Simulation summary

| crystal | space group | method | density of states within about 0.2 eV of the Fermi energy [states/eV per atom] | average band velocity magnitude at EF [10⁵ m/s] | GH [GPa] | Young's modulus (Voigt–Reuss–Hill average) [GPa] | single-crystal elastic constant C11 [GPa] | single-crystal elastic constant C12 [GPa] |
|---|---|---|---|---|---|---|---|---|
| MgLuScIn | F4̄3m, no. 216 | SG4 | 0.747 | 3.099 | 31.90 | 81.75 | 75.40 | 55.82 |